First-principles data

Calculations on tantalum-site copper (Cu_Ta) in M-type yttrium tantalate (25% Cu-doped) with PBEsol+DMFT yield a largest lasting moment of a d shell in the paramagnet of 0.025 μB and a largest instantaneous moment of a d shell of 0.858 μB.